DFT results

r2SCAN+SOC run on Au₂Cu₃In [P6̄2m, hexagonal] finished: density of states within about 0.2 eV of the Fermi level = 0.331 states/eV per atom
r2SCAN+SOC run on Ti₂Ga [Cmcm, orthorhombic], hafnium at the titanium position (next to 6 Ga and 6 Ti), x_Hf = 6.25% finished: density of states within about 0.4 eV of the Fermi level = 0.921 states/eV per atom